Calculated properties

formula	space group	case	method	remark	ΔEf [eV atom⁻¹]
CuNiZr₂	P2₁/m, #11	-	DFT (PBEsol)	-	-0.31
Zn₃SSe₂	Cc, #9	-	AM05	doubtful: it includes the strain energy of another functional's geometry	-0.69
Sn₃Au₂	P6₃/mmc, #194	-	HSE06 hybrid DFT	doubtful: it includes the strain energy of another functional's geometry	-0.10
Ga₂Ba₃Si₄	C2/m, #12	-	r2SCAN meta-GGA	-	-0.51
CrMo₄W₄	Fmmm, #69	-	vdW-DF-C09	doubtful: it includes the strain energy of another functional's geometry	0.04
Ti4Cu2Al3Pt	Amm2	-	r2SCAN meta-GGA	doubtful: it includes the strain energy of another functional's geometry	-0.49
MoW₄Ta	P3̄m1, #164	-	PET-OMAD-S (machine-learned potential)	-	-0.06
Ba4Ru4As3P	I4mm	-	PET-OMat-S (machine-learned potential)	-	-0.69
HfSbSe₄	C2/m, #12	2D slab, 1-layer-thick film	r2SCAN meta-GGA	doubtful: it includes the strain energy of another functional's geometry	-0.83
Sc₃PTe	P2₁/m, #11	-	DFT-LDA	doubtful: it includes the strain energy of another functional's geometry	-1.21
SnWS₃Te	Imm2, #44	-	r2SCAN+rVV10	doubtful: it includes the strain energy of another functional's geometry	-0.45
BaSr2Lu4O9	R3	-	HSE06 hybrid DFT	-	-3.35
CoTi₅	P6₃/mmc, #194	-	r2SCAN meta-GGA	-	-0.05
silicon monotelluride (SiTe)	Cmc2₁, #36	-	DFT-LDA	doubtful: it relaxed to a cell whose proportions differ from the given one's by over 8%	0.02
Nb₄Ta₃N₇	Amm2, #38	-	r2SCAN+SOC	doubtful: it includes the strain energy of another functional's geometry	-1.33
Fe4Cu2Al3Ga3	I4/mmm	-	DFT (PBEsol)	-	-0.21
Zn8S3O2SeTe2	Pmm2	-	r2SCAN meta-GGA	-	-0.85
Ba4Cu8Te3Se5	Pm	-	r2SCAN meta-GGA	doubtful: it includes the strain energy of another functional's geometry	-0.96
Ir₅VNb₄	P4/mmm, #123	-	r2SCAN meta-GGA	-	-0.59
Zn₆CuHf₂	P3̄m1, #164	-	PET-OMat-S (machine-learned potential)	-	-0.14
ordered Ga₀.₂Al₀.₈As₀.₂Sb₀.₈	Imm2, #44	-	PET-OMat-S (machine-learned potential)	-	-0.19
Gd3YCu2O8	Amm2	-	MACE-MPA-0 (machine-learned potential)	-	-2.79
Co₃Rh₃Ir₃V₂Ta	P1̄, #2	-	optB86b-vdW	doubtful: it includes the strain energy of another functional's geometry	-0.40
Ta4Mo2C5	C2	-	DFT (PBEsol)	-	-0.50